Computed values

| Crystal | Case | Functional | Remark | Outward kinetic energy left to the W once it has escaped (estimated after a recoil of 11.1 eV) [eV] | Outward kinetic energy left to the W once it has escaped (estimated after a recoil of 14.34 eV) [eV] |
|---|---|---|---|---|---|
| (110) surface of tungsten, initially bare, with 1.2 hydrogen atoms added per square nanometer | recoil ejection of W from the surface, outward normal recoil of W (10 W-W, 1 W-H surface bonds, depth 1.10 Å below the top atom), cell area 0.85 nm², 0 K | r2SCAN molecular dynamics | not checked against measurements; the free atom's calculated spin isn't the real one's | 0.44 | 3.82 |